DFT results

With r²SCAN+rVV10, we obtain for the reaction O-[C4H12NSi]* + MoF6 → O-MoF5* + [C4H12NSi]F at a full inhibitor layer of bis(dimethylamino)dimethylsilane (bound by SiMe2(NMe2)2 + H* → SiC4H12N* + C2H7N; 2.1 per nm²), less one molecule per cell, on amorphous SiO₂ surface bearing 4.1 OH groups per nm² (1.45 nm² cell) (remark: its electronic state is in doubt; one patch of a glass that a learned potential made; the reference layer relaxed to a lower form; the slab has a lower form) a reacting Si-F distance at the transition state of 1.94 Å, a reacting Mo-O distance at the transition state of 2.21 Å, a reacting Si-O distance at the transition state of 1.93 Å and a reacting Mo-F distance at the transition state of 2.01 Å.
With r²SCAN+rVV10, we obtain for the reaction O-[C3H9Si]* + MoOF4 → O-MoOF3* + [C3H9Si]F at a full inhibitor layer of (dimethylamino)trimethylsilane (bound by SiMe3(NMe2) + H* → SiC3H9* + C2H7N; 2.7 per nm²), less one molecule per cell, on amorphous Al2O3 with 7.2 OH per nm² (1.11 nm² cell) (remark: an unconfirmed saddle; one patch of a glass that a learned potential made; the slab has a lower form) a reacting Si-F distance at the transition state of 1.88 Å, a reacting Mo-O distance at the transition state of 1.93 Å, a reacting Si-O distance at the transition state of 2.00 Å and a reacting Mo-F distance at the transition state of 2.12 Å.